| Compound | Symmetry | Case | experiment | Method | Result |
|---|---|---|---|---|---|
| SnCa6O8 | Fm-3m, #225 | - | - | PBEsol | minimum optical phonon frequency ω_min at the Γ point (imaginary modes negative) 125.2 1/cm; one-third of the trace of the high-frequency dielectric tensor 3.629 |
| ZnCu2O4 | I41/amd, #141 | - | - | revPBE+D3(BJ) | minimum optical phonon frequency ω_min at the Γ point (imaginary modes negative) 90.90 1/cm |
| ZrMoO4 | P21 | - | - | PET-OMAD-S (machine-learned potential) | minimum optical phonon frequency ω_min at the Γ point (imaginary modes negative) 135.3 1/cm |
| C (carbon) | - | two-dimensional (2D) nanosheet, isotropic in-plane strain of +1.6% | - | PET-OMat-S (machine-learned potential) | minimum optical phonon frequency ω_min at the Γ point (imaginary modes negative) 870.2 1/cm |
| NbP (niobium phosphide) | I41md, #109 | - | - | optB88-vdW | minimum optical phonon frequency ω_min at the Γ point (imaginary modes negative) 175.6 1/cm |
| Hg2AsF | R3m | - | - | PET-MAD-S 1.6 (machine-learned potential) | minimum optical phonon frequency ω_min at the Γ point (imaginary modes negative) 17.54 1/cm |
| Hf2Ni | Fm-3m, #225 | - | - | PBE | minimum optical phonon frequency ω_min at the Γ point (imaginary modes negative) 150.8 1/cm |
| half-Heusler BiCoZr | - | uniaxially strained by -1.5% along [110] | - | LDA | minimum optical phonon frequency ω_min at the Γ point (imaginary modes negative) 185.9 1/cm |
| wurtzite gallium nitride | - | +1.5% equibiaxial strain in (0001) | unstrained GaN (P63mc): electronic permittivity 5.35; unstrained GaN (wurtzite, P63mc): refractive index 2.5 | PBEsol | minimum optical phonon frequency ω_min at the Γ point (imaginary modes negative) 139.8 1/cm; one-third of the trace of the high-frequency dielectric tensor 5.969; static refractive index n(0) averaged over directions 2.443 |
| VNbTi2O8 | Pmmm, #47 | - | - | SevenNet-0 (machine-learned potential) | minimum optical phonon frequency ω_min at the Γ point (imaginary modes negative) -160.6 1/cm |
| MoWS2Se2 | P-6m2, #187 | - | - | LDA | minimum optical phonon frequency ω_min at the Γ point (imaginary modes negative) 28.89 1/cm |
| BAs (boron arsenide) | P63/mmc, #194 | +3% equibiaxial strain in (0001) | - | r²SCAN+rVV10 | minimum optical phonon frequency ω_min at the Γ point (imaginary modes negative) 27.08 1/cm |